Formula; Case; Method; Remark; r(Ru-O) [angstrom]; Smallest bond length d(Ru–Ru) [angstrom]; Largest bonded Ru–Ru distance [angstrom]; Surface–adsorbate Ru–In bond length [angstrom]
Ru(0001)-(2×2) with 0.25 ML of O in hcp sites; "surface Ru atom (bonded to O and 9 Ru, and to In of the adsorbate; 1.2 Å below the adsorbate-free surface's top heavy atom; one of 3 alike) beside intact adsorbed InMe3, areal coverage of 0.99 per square nanometer"; r2SCAN+rVV10; at best metastable, as a reacted form is lower; 2.01; 2.56; 2.85; 3.03